Calculated properties

compound	space group	method	result
CuPtNi2	I-4m2, No. 119	r2SCAN	Vzz at the Pt nucleus 0.79 ×10²¹ V/m²; ηQ(Pt) 0.00
NiZnHgF6	P-31c, No. 163	r2SCAN+U	Vzz at the Hg nucleus -1.11 ×10²¹ V/m²; ηQ(Hg) 0.00; unsigned quadrupole coupling constant (QCC) of Hg 10.4 MHz; Hg NQR frequency ν_NQR (highest line) 5.18 MHz
Tl2HgSe2O6	R-3m, No. 166	r2SCAN	Vzz at the Tl nucleus -0.022 ×10²¹ V/m²; Vzz at the Hg nucleus -5.76 ×10²¹ V/m²; ηQ(Hg) 0.00; unsigned quadrupole coupling constant (QCC) of Hg 53.9 MHz; Hg NQR frequency ν_NQR (highest line) 27.0 MHz
Pt3Ba8Si43	R32, No. 155	r2SCAN	Vzz at the Pt nucleus 4.72 ×10²¹ V/m²; ηQ(Pt) 0.01
Pt2Y3Si4	C2/m, No. 12	r2SCAN	Vzz at the Pt nucleus 28.9 ×10²¹ V/m²; ηQ(Pt) 0.05
TiAuGa	Immm	r2SCAN	Vzz at the Au nucleus 15.9 ×10²¹ V/m²; ηQ(Au) 0.41
AuYRbTe3	Cmcm, No. 63	r2SCAN+rVV10	Vzz at the Au nucleus -8.44 ×10²¹ V/m²; ηQ(Au) 0.79; unsigned quadrupole coupling constant (QCC) of Au 112 MHz; Au NQR frequency ν_NQR (highest line) 61.4 MHz
Pt4Mg8B	Fd-3m, No. 227	r2SCAN	Vzz at the Pt nucleus -14.8 ×10²¹ V/m²; ηQ(Pt) 0.00
GaHgTi4N2	P-6m2, No. 187	r2SCAN	Vzz at the Hg nucleus -46.7 ×10²¹ V/m²; ηQ(Hg) 0.00; unsigned quadrupole coupling constant (QCC) of Hg 437 MHz; Hg NQR frequency ν_NQR (highest line) 219 MHz
Ga3PtPdBa	Cmcm, No. 63	r2SCAN	Vzz at the Pt nucleus -13.6 ×10²¹ V/m²; ηQ(Pt) 0.06
Ti4MnIr	P4/mmm	r2SCAN	Vzz at the Ir nucleus -12.5 ×10²¹ V/m²; ηQ(Ir) 0.00
Y2HfPt3Si4	P-4m2	r2SCAN	Vzz at the Hf nucleus 1.38 ×10²¹ V/m²; unsigned quadrupole coupling constant (QCC) of Hf 113 MHz; Hf NQR frequency ν_NQR (highest line) 24.1 MHz